Calculated properties

According to HSE06-D3(BJ)//r2SCAN+rVV10, the etch reaction GaF3(s) + 3 HBr(g) → GaBr3(g) + 3 HF(g) of GaF₃ bulk phase [R-3c] (remark: only r2SCAN+rVV10 has a lab check's verdict) has an overall energy of reaction per atom etched of 0.72 eV.